Calculated properties

Formula; Symmetry; Functional; Net magnetic moment [μB per atom]
SnZr2InTe2; No. 115; DFT (r2SCAN); 0.00